First-principles data

AgTlTe in Pnma, orthorhombic | HSE06@PBE | theoretical band-gap energy 1.13 eV